Calculated properties

compound; symmetry; system; functional; remark; result; lab value
ZrRhPdAu; Pmmm; -; DFT-PBEsol; -; lowest ω_opt(Γ) (< 0 if imaginary) 121.2 cm^-1; -
InGaAl4P6; P3m1; -; DFT-r2SCAN; -; "a 3.919 Å; cell length c 19.23 Å; volumetric mass density 3.105 g/cc; mean distance to the closest neighbouring atom 2.378 Å; min. In–1NN distance 2.479 Å; largest In–ligand distance in the first coordination shell 2.550 Å"; -
Zr2AgAl; I4/mmm; -; DFT-r2SCAN; -; "volumetric mass density 6.728 g/cc; mean distance to the closest neighbouring atom 2.992 Å; a 4.386 Å; cell length c 8.142 Å; ⟨dNN⟩ (Ag site, 12-fold coordination) 3.029 Å"; -
LaHf2Zn3In6; C2/m; -; r²SCAN+SOC; -; D(E) averaged from about 0.4 eV below to about 0.4 eV above EF 0.330 states/eV per atom; -
Ge3C5; P1; -; DFT-PBEsol; -; Debye temperature (elastic) 576.0 K; -
GaAlSeS; P3m1; -; DFT (LDA); -; calculated band gap Eg 1.1 eV; -
ordered SiTe1.5S0.5; Cm; -; rVV10; doubtful: the cell and its end members may not have kept one structure; energy relative to the composition-weighted average of SiS2 and SiTe2 in their Ibam forms 25.87 meV per atom; -
BeAl2Te3Se; P1; uniaxial strain ε = -3% along [100]; DFT-HSE06; -; calculated band gap Eg 2.4 eV; -
CuGaAl; F-43m; -; mBEEF; -; formation energy per atom -0.2 eV/atom; -
rock-salt PbTe; Fm-3m; -; DFT-PBEsol; -; calculated band gap Eg 0.6 eV; band gap 0.3 eV (rock-salt)
Al3B3As4Sb2; P3m1; -1.5% biaxial strain in the (0001) plane; SG4; -; "E_strained − E_unstrained 4.460 meV per atom; average of the two in-plane principal stresses (tension taken as positive) -2.483 GPa"; -
TiNi2; Fd-3m; -; HISS+SOC; -; "ν_VRH 0.339; longitudinal sound velocity vl (polycrystalline) 6.455 km/s; S-wave velocity of the polycrystalline material 3.187 km/s; Debye temperature (elastic) 464.6 K"; -
Ag2HgSiSTe3; Cm; -; DFT (LDA); -; calculated band gap Eg 0.2 eV; -
BaPdZn2; R-3m; -; TM; doubtful: the cell isn't fully relaxed; cell volume per atom 24 A^3/atom; -
GaAlB2Sb4; Pmm2; under biaxial strain of +3% in the (001) plane, other dimensions fixed; PBE0+SOC; -; "calculated direct band gap 0.910 eV; E_strained − E_unstrained 20.95 meV per atom; average of the two in-plane principal stresses (tension taken as positive) 4.537 GPa"; -
TiSi3C4; Amm2; uniaxial strain ε = +1.5% along [010]; DFT-r2SCAN; -; "a 3.132 Å; unit cell dimension b 6.410 Å; cell length c 8.852 Å; volumetric mass density 3.366 g/cc; mean distance to the closest neighbouring atom 1.909 Å; min. Si–1NN distance 1.889 Å"; -